Simulation summary

β-gallium nitride, uniaxial strain ε = +1.6% along [001] by PET-OMAD-S (machine-learned potential) → frequency of the lowest Γ-point optical mode (negative values denote imaginary frequencies) 524.1 cm-1
tin nitride (Sn3N4) (I-43d, cubic) by PET-OMat-S+D3(BJ) (machine-learned potential) → volume per atom 14.8 A^3/atom